Crystal & Case & Functional & Remark & Result \\
\hline
nitrided SiO$_2$ on (001) silicon & Si atom (bonded to 3 O at 1.61 to 1.62 Å and 1 N at 1.73 Å; 2.1 Å from the defect's centre; 1.7 Å into the amorphous SiO2 from the interface) at an N dangling bond (backed by two Si) with added F (charge 0; 2.1 Å into the amorphous SiO2 from the interface) in a stack & r2SCAN ΔSCF on HSE06 geometries & atoms' shifts narrowly missed their lab check; one small model of the interface; the frozen core made Si's shifts 12% too large in test molecules; includes this model's interface dipole & core-level Si 2p binding-energy shift (relative to the mean line inside the Si without the defect) 3.66 eV \\
SiO2 on 4H-SiC(11-20) & Si atom (bonded to 3 O at 1.66 to 1.70 Å and 1 Si at 2.39 Å; 1.5 Å from the defect's centre; 1.9 Å into the amorphous SiO2 from the interface) at an O vacancy (charge 0; 3.1 Å into the amorphous SiO2 from the interface) in a stack & r2SCAN ΔSCF on HSE06 geometries & atoms' shifts narrowly missed their lab check; one small model of the interface; the frozen core made Si's shifts 12% too large in test molecules; includes this model's interface dipole & core-level Si 2p binding-energy shift (relative to the mean line inside the 4H-SiC without the defect) 1.40 eV \\